First-principles data

AuCuS (Cmcm) by PET-MAD-S 1.6 (machine-learned potential) → formation energy per atom -0.15 eV per atom
Ta2Mn3Al (P4/mmm) by DFT (PBEsol) → formation energy per atom -0.24 eV per atom
Sc$_3$AlGaN$_5$ (Imm2) by rSCAN (remark: doubtful: it includes the strain energy of another functional's geometry) → formation energy per atom -1.57 eV per atom
InGaAl4As4P2 (Cm) by r2SCAN meta-GGA → formation energy per atom -0.57 eV per atom